Simulation summary

[PBEsol ΔSCF on r²SCAN+rVV10 geometries] NiSi(010) (clean surface, Pnma indexing, b = shortest axis), surface Ni atom (bonded to 4 Si, and to 2 Si of the adsorbate; 0.2 Å above the adsorbate-free surface's top heavy atom) beside reacted Si2H6 (split into H4Si2 (on Ni) and 2 × H (on Si)), surface concentration Γ = 0.89 nm⁻² (remark: its lab check passed, but had no case like this; the thin slab distorts; the surface is metastable, as it has a lower form; its calibration, in a metal, may not carry over; other products may be lower): EB(Ni 2p3/2) (EF = 0, calibrated to one experimental line) = 853.56 eV
[r²SCAN ΔSCF on r²SCAN+rVV10 geometries] bare NiAl(110), surface Ni atom (bonded to 6 Al and 4 Ni, and to O of the adsorbate; 0.2 Å below the adsorbate-free surface's top heavy atom) beside reacted N2O (split into N2 (on Ni) and O (on Al and Ni)), coverage 1.08 per nm² (remark: its lab check passed, but had no case like this; other products may be lower): EB(Ni 2p3/2) (EF = 0, calibrated to one experimental line) = 852.47 eV, Ni 2p3/2 chemical shift referenced to the substrate's own Ni 2p3/2 line = -0.41 eV, initial-state part of BE(Ni 2p3/2) − BE(substrate Ni 2p3/2) = -0.11 eV, Ni 2p3/2 core-level shift from the substrate line (final-state part only) = -0.30 eV